Simulation summary

r2SCAN+rVV10 predicts that Ga₂Si₄O₁₁ (P1̄, no. 2) has a shear modulus μ of 35 GPa and an E of 90 GPa.
DFT-r2SCAN gives WCoGe (Pnma, no. 62) (NSP calculation) a shear modulus μ of 87 GPa and an E of 233 GPa.
DFT-PBE gives A15 Ta₃Au a shear modulus μ of 63 GPa and an E of 170 GPa.
r2SCAN+rVV10 predicts that LuOI (Pnma) has a shear modulus μ of 20 GPa and an E of 53 GPa.
r2SCAN+U predicts that CoHfF₆ (P1̄, no. 2) has a shear modulus μ of 22.9 GPa and an E of 41 GPa.
DFT-r2SCAN predicts that Na₃NbO₄ (sodium orthoniobate) (P2₁, no. 4) has a shear modulus μ of 11.4 GPa and an E of 31 GPa.
DFT-r2SCAN predicts that BaRh₂SnGe (P4/nmm, no. 129) has a shear modulus μ of 30 GPa and an E of 81 GPa.
r2SCAN+rVV10 gives CuGe₂O₅(OH) (Pmn2₁, no. 31) a shear modulus μ of 130 GPa and an E of 323 GPa.
DFT-PBE predicts that Na3BO3 (P63/m) has a shear modulus μ of 24.1 GPa and an E of 61 GPa.
DFT-PBE gives DyVO₄ (dysprosium vanadate) (I4₁/amd, no. 141) a shear modulus μ of 50 GPa and an E of 132 GPa.
DFT-PBE gives Ti₆GaSn (P3̄m1, no. 164) a shear modulus μ of 24 GPa and an E of 66 GPa.
r2SCAN+rVV10 predicts that Tl₂S (thallium(I) sulfide) (R3̄m, no. 166) has a shear modulus μ of 9 GPa and an E of 24 GPa.
r2SCAN+rVV10 predicts that FeS (iron(II) sulfide) (I4̄m2, no. 119) has a shear modulus μ of 21 GPa and an E of 57 GPa.
DFT-r2SCAN gives Cu₄TiS₄ (I4̄2m, no. 121) a shear modulus μ of 30 GPa and an E of 79 GPa.
DFT-PBE gives La₂NiCuZn₄ (Amm2, no. 38) a shear modulus μ of 27 GPa and an E of 73 GPa.
r2SCAN+rVV10 gives KLaF4 (I41/amd) a shear modulus μ of 27 GPa and an E of 71 GPa.
DFT-r2SCAN predicts that CdSiO₃ (cadmium metasilicate) (R3̄, no. 148) has a shear modulus μ of 76 GPa and an E of 201 GPa.
DFT-r2SCAN predicts that Ti₂MnCo (Fm3̄m, no. 225) (NSP calculation) has a shear modulus μ of 101 GPa and an E of 259 GPa.
DFT-r2SCAN predicts that Y3Ni2BC4 (I4mm) (no spin) has a shear modulus μ of 81 GPa and an E of 208 GPa.
DFT-PBE gives Eu₂Mg (I4/mcm, no. 140) a shear modulus μ of 7 GPa and an E of 18 GPa.
DFT-r2SCAN gives CsAu₃O₄ (C2/m, no. 12) a shear modulus μ of 10 GPa and an E of 26 GPa.
r2SCAN+rVV10 predicts that K₂HgIBr₃ (P2₁, no. 4) has a shear modulus μ of 5 GPa and an E of 13 GPa.
DFT-r2SCAN predicts that La₃V₂N₆ (I4/mmm, no. 139) has a shear modulus μ of 87.6 GPa and an E of 223 GPa.
DFT-PBE gives EuIr₂Si₂ (I4/mmm, no. 139) a shear modulus μ of 97 GPa and an E of 236 GPa.